rev-vdW-DF2 predicts that the TS for H penetration into the Co/Si-terminated CoSi(100) surface (1.3 H atoms/nm², between its most stable site up to 2.15 Å deep and that 2.15 to 4.3 Å deep) has a smaller of the two hydrogen normal-mode frequencies transverse to the reaction path with the host immobilized of 1333 cm-1 and a frequency ν of the stiffer of the two H vibrations perpendicular to the diffusion path, host held fixed of 2035 cm-1.
rev-vdW-DF2 predicts that subsurface interstitial H under the Cu(111) surface (the most weakly bound atom of an adsorbed layer of 15.8 H atoms/nm² (8 per cell), with the others left on the surface, most stable site up to 2.15 Å deep) (remark: metastable, as a structure with another adatom moved lies lower) has a ν_min(H) (lowest of 3 modes, fixed host) of 647 cm-1, a H vib. freq. (fixed host, 2nd highest of 3 modes) of 801 cm-1 and a frequency ν of the stiffest of the three localized H modes with the host held fixed of 825 cm-1.
rev-vdW-DF2 gives atomic H on the Si-terminated tetragonal WSi2(112) surface (the most weakly bound atom of an adsorbed layer of 9.7 H atoms/nm² (8 per cell), with the others left on the surface, most stable site) a ν_min(H) (lowest of 3 modes, fixed host) of 452 cm-1, a H vib. freq. (fixed host, 2nd highest of 3 modes) of 567 cm-1 and a frequency ν of the stiffest of the three localized H modes with the host held fixed of 1840 cm-1.
r2SCAN gives an extra H atom in amorphous WSi2 (in one cell, at the most stable site, with nearby atoms W 1.78, Si 1.79, Si 2.55 Å away) (remark: a learned potential made the glass) a hydrogen vibrational wavenumber in the fixed host (lowest of three modes) of 682 cm-1, an intermediate of the three vibrational eigenfrequencies of the H atom in a static host of 840 cm-1 and a frequency of the highest of three localized H vibrations with the host held fixed of 1616 cm-1.
rev-vdW-DF2 predicts that the transition state of hydrogen in-diffusion at the silicon-terminated NiSi2(111) surface (2.0 H atoms/nm², between its most stable site up to 2.58 Å deep and that 2.58 to 5.16 Å deep) has a smaller of the two hydrogen normal-mode frequencies transverse to the reaction path with the host immobilized of 568 cm-1 and a frequency ν of the stiffer of the two H vibrations perpendicular to the diffusion path, host held fixed of 838 cm-1.
r2SCAN predicts that an added hydrogen atom in amorphous Ir45Ta55 (in one cell, at the most stable site, with nearby atoms Ta 1.90, Ta 1.94, Ta 1.97, Ta 2.29 Å away) (remark: a learned potential made the glass) has a hydrogen vibrational wavenumber in the fixed host (lowest of three modes) of 806 cm-1, an intermediate of the three vibrational eigenfrequencies of the H atom in a static host of 1281 cm-1 and a frequency of the highest of three localized H vibrations with the host held fixed of 1495 cm-1.
rev-vdW-DF2 gives subsurface interstitial H under the Al-terminated RuAl(100) surface (the most weakly bound atom of an adsorbed layer of 9.8 H atoms/nm² (7 per cell), with the others left on the surface, most stable site up to 2.15 Å deep) a ν_min(H) (lowest of 3 modes, fixed host) of 1010 cm-1, a H vib. freq. (fixed host, 2nd highest of 3 modes) of 1160 cm-1 and a frequency ν of the stiffest of the three localized H modes with the host held fixed of 1667 cm-1.
r2SCAN gives an added hydrogen atom in amorphous Ta50N32O18 (in one cell, at the most stable site, with nearby atoms Ta 1.94, Ta 1.97, O 2.28 Å away) (remark: a learned potential made the glass) a hydrogen vibrational wavenumber in the fixed host (lowest of three modes) of 963 cm-1, an intermediate of the three vibrational eigenfrequencies of the H atom in a static host of 1175 cm-1 and a frequency of the highest of three localized H vibrations with the host held fixed of 1442 cm-1.
rev-vdW-DF2 predicts that H at a subsurface interstitial site of Ir(100) (1.7 H atoms/nm², most stable site up to 2.15 Å deep) (remark: the real surface reconstructs, unlike this one) has a ν_min(H) (lowest of 3 modes, fixed host) of 505 cm-1, a H vib. freq. (fixed host, 2nd highest of 3 modes) of 510 cm-1 and a frequency ν of the stiffest of the three localized H modes with the host held fixed of 936 cm-1.
rev-vdW-DF2 gives subsurface interstitial H under the Si-terminated CoSi2(111) surface (the most weakly bound atom of an adsorbed layer of 10.1 H atoms/nm² (5 per cell), with the others left on the surface, most stable site 2.58 to 5.16 Å deep) a ν_min(H) (lowest of 3 modes, fixed host) of 575 cm-1, a H vib. freq. (fixed host, 2nd highest of 3 modes) of 631 cm-1 and a frequency ν of the stiffest of the three localized H modes with the host held fixed of 2008 cm-1.
rev-vdW-DF2 predicts that the transition state of hydrogen in-diffusion at the silicon-terminated IrSi(011) surface (axes b < a < c, 1.3 H atoms/nm², between its most stable site up to 2.15 Å deep and that 2.15 to 4.3 Å deep) (remark: a whole plane shifted sideways, so it may depend on the slab's size) has a smaller of the two hydrogen normal-mode frequencies transverse to the reaction path with the host immobilized of 869 cm-1 and a frequency ν of the stiffer of the two H vibrations perpendicular to the diffusion path, host held fixed of 1812 cm-1.
rev-vdW-DF2 gives Ni/Si-terminated NiSi(111) with H in a subsurface interstitial position (axes b < a < c, the most weakly bound atom of an adsorbed layer of 10.4 H atoms/nm² (8 per cell), with the others left on the surface, most stable site 2.15 to 4.3 Å deep) a ν_min(H) (lowest of 3 modes, fixed host) of 516 cm-1, a H vib. freq. (fixed host, 2nd highest of 3 modes) of 977 cm-1 and a frequency ν of the stiffest of the three localized H modes with the host held fixed of 1077 cm-1.